Calculated properties

An O atom (bonded to 3 In and 1 Zn; 3.09 Å from the defect) at an O vacancy holding two H (charge 0; as two H on metals; the missing O was bonded to 1 In, 1 Ga and 1 Zn; nearest metals Ga at 1.8 Å, Zn at 2.2 Å, In at 2.3 Å, Zn at 2.8 Å and Ga at 3.6 Å) in amorphous InGaZnO4 was studied in DFT-r2SCAN (remark: not checked against measurements; a learned potential made the glass; includes a lasting rearrangement of the glass; with the core hole its sign may differ), where its initial-state oxygen 1s core-electron binding energy minus its mean value in the film without defects equals 0.62 eV and its initial-state O 1s core-level shift (CLS) from the same atom's binding energy in the pristine structure equals 0.35 eV.